First-principles data

Q: What does DFT-r2SCAN give for W2MoSiC4 [P3m1] (-1% biaxial strain in the (0001) plane)?
A: The out-of-plane strain ε_⊥ for the (0001) orientation is 0.755 %.